First-principles data

KPt2B2 (space group Cmcm) by r2SCAN => mass density 7.43 g/cc, ΔE vs. competing phases -109 meV per atom, cohesive energy (E_coh) 5.36 eV/atom, DOS at E_F 0.18 per eV per atom
AgCuI2 (space group I-42d) by r2SCAN+rVV10, averaged at 300 K => direction-averaged hole mass 0.93 m0